Simulation summary

According to r2SCAN, an O atom (bonded to 1 Ga and 3 Zn; 2.85 Å from the defect) at an O vacancy holding one H (charge +1; as H on metal; the missing O was bonded to 1 Ga and 3 Zn; nearest metals Ga at 1.8 Å, Zn at 2.0 Å, Zn at 2.3 Å, Zn at 3.1 Å and Ga at 3.4 Å) in amorphous Ga-Zn oxide (Ga:Zn = 1:2) (remark: such values missed their lab check; a learned potential made the glass; includes a lasting rearrangement of the glass; the sign means little, as η is near 1) has a ¹⁷O quadrupole coupling constant (C_Q) of -3.06 MHz and an electric-field-gradient (EFG) asymmetry η of 0.97.